First-principles data

When Y2Mo2O7 [Fd-3m] is calculated with r²SCANh, the maximum atomic magnetic moment μ_max is 1.11 Bohr magnetons, the magnetic polarization J is 0.35 T and the lowest energy among non-FM spin configurations, referenced to FM is 17 meV per magnetic atom. We ran r²SCAN on CaZrV2O8 [I-4m2] and found that its computed band-gap energy is 2.89 eV. We ran r²SCAN on ScTiN2 [I41/amd] and found that its ΔHf is -2.04 eV per atom. When ZnAlSbTe [R3m] is calculated with phonons at Γ and the response to a field (r²SCAN), the DC dielectric constant specified in the AMSET settings is 11.2 and the effective polar optical phonon energy is 28 meV. We ran r²SCAN on the (170) surface of YAgIn2 [Cmcm] and found that its vacuum work function is 4.01 eV. We ran r²SCAN on the (10-10) facet of YAl3Ge3 [P63mc] (remark: perhaps lowered by a distortion) and found that its surface energy σ is 0.82 J m-2. We ran HSE06 on RbHoBr4 [C2/c] (remark: 4f levels left out) and found that its computed band-gap energy is 5.28 eV. We ran r²SCAN+rVV10 on the (102) facet of Ga4GeSb2Te [I-42m] and found that its ionization energy is 4.79 eV. We ran r²SCAN with independent particles and HSE06's gap on PbTi2O6 [Pbcn] (gap: HSE06, wavelength: 589, thickness: 500) and found that its polarization anisotropy of the absorption onset is 0.13 eV, its absorption coefficient at 589 nm is 0.00 per μm, its theoretical maximum solar cell efficiency for a film 500 nm thick is 0.9 %, its independent-particle electronic dielectric constant is 5.72 and its Abbe no. is 15.7. When NdCuTe2 [P21/c] is calculated with r²SCAN (remark: 4f moments left out), the net spin moment is 0.00 μ_B/atom. We ran r²SCANh on IrVO5 [C2/c] and found that its computed smallest direct gap is 1.02 eV, its density is 5.88 g/cc and its energy above the convex hull of competing phases is 83 meV/atom. We ran r²SCAN+D4 on Zr5As2Te4 [R-3m] and found that its computed band-gap energy is 0.00 eV. We ran r²SCAN+rVV10 on Ca2Pd3O8 [C2/m] and found that its cell volume per atom is 12.6 Å³ per atom. When sillenite Bi12ZnO20 is calculated with r²SCAN, the ΔHf is -1.22 eV per atom. We ran r²SCAN on the (103) facet of UIr2Ge2 [P4/nmm] and found that its surface energy σ is 1.42 J m-2. We ran r²SCAN on CuCdAlS3 [C2221] and found that its net spin moment is 0.00 μ_B/atom. We ran r²SCAN on Ti3GeN2 [P63/mmc] and found that its ΔHf is -1.51 eV per atom. When CaFe3Si4O12 [P21] is calculated with r²SCAN+U, the maximum atomic magnetic moment μ_max is 3.50 Bohr magnetons, the magnetic polarization J is 0.00 T and the lowest energy among non-FM spin configurations, referenced to FM is -1 meV per magnetic atom. When Tm6Ni2Pb [Immm] is calculated with r²SCAN, the cell volume per atom is 24.3 Å³ per atom. We ran Boltzmann equation in r²SCAN, with Se's mass set to 127.6 on CuZn2AlSe4 [I-42m] (temperature: 300, mass of: Se, mass: 127.6) and found that its relative coherence contribution to the lattice thermal conductivity at 300 K (BTE, r2SCAN, one element's mass changed) is 1.04 %, its Γ_4ph/Γ_total of heat-carrying phonons at 300 K (r2SCAN, BTE, mass of one element changed) is 16.3 %, its κ-weighted median phonon MFP at 300 K with mass substitution on one element (Boltzmann transport, r2SCAN meta-GGA) is 172.5 nm, its lattice thermal conductivity along the a axis at 300 K from the Boltzmann transport equation in r2SCAN with the atomic mass of one element changed is 10.08 W m⁻¹ K⁻¹, its r2SCAN lattice thermal conductivity κ_lat in the b direction at 300 K from the Boltzmann transport equation with one element's mass altered is 10.08 W m⁻¹ K⁻¹ and its κph ∥ c (300 K, phonon BTE, DFT-r2SCAN, modified mass for one element) is 10.79 W m⁻¹ K⁻¹. When B19 AuCd is calculated with r²SCAN, the bulk modulus B0 is 104 GPa. When La3Pd4 [R-3] is calculated with r²SCAN, intrinsic part, bands filled at 300 K, the unconventional spin Hall conductivity (r²SCAN, spin polarisation along the spin flow) is 75 ħ/e S/cm and the spin-Hall conductivity (SHC) at the r²SCAN level is 305 ħ/e S/cm. We ran r²SCAN on orthorhombic Cu2CdGeS4 and found that its density is 4.62 g/cc, its energy above the convex hull of competing phases is -3 meV/atom and its crystal binding energy relative to isolated atoms is 3.58 eV per atom. Experimentally, Cu2CdGeS4 (Pmn21) has a density of 4.595 g/cm³ (wurtz-stannite, 300 K, X-ray). When VO [Pmmn] is calculated with r²SCAN+U, the spin-spiral stabilization energy relative to the most stable collinear configuration is 0.0 meV per magnetic atom, the spin rotation per unit length along the spiral propagation direction is 0 ° per nm, the angle away from parallel or antiparallel alignment for the spiral's nearest rotating spins is 0.00 ° and the share of the cost of twisting the spins removed by exchange frustration is 25 %.